DFT results

ZnAl$_2$HfO$_6$ (R3) by r2SCAN+D3(BJ)-ATM => static dielectric constant 14.6
ordered In$_{0.2}$Al$_{0.8}$Sb (I-4m2) by LDA => volume 29.7 Å³ per atom
Cs$_2$NbOCl$_5$ (I4mm) by HSE06 => formation energy -1.99 eV per atom
CdSnO$_3$ (cadmium metastannate) (R3c) by WC => mean electron effective mass 0.13 electron masses